Simulation summary

[DFT (r2SCAN)] SnV (I4/mmm): ΔEf = -0.1 eV per atom
[DFT (r2SCAN)] Pt3MgSi (Cm): ΔEf = -0.7 eV per atom
[DFT (r2SCAN)] IrCaAs (I41md): ΔEf = -0.9 eV per atom
[DFT (r2SCAN)] In3Ti5 (Cmmm): ΔEf = -0.2 eV per atom
[DFT (r2SCAN)] ZnNi4Fe3 (Pmmm): ΔEf = -0.1 eV per atom
[DFT (r2SCAN)] Cd3Rb4F10 (I4/mmm): ΔEf = -2.7 eV per atom
[r2SCAN+rVV10] ordered Rb0.5K1.5UTe3 (C2/m): ΔEf = -1.2 eV per atom
[DFT (r2SCAN)] Na4Cr3NpS8 (R-3m): ΔEf = -1.4 eV per atom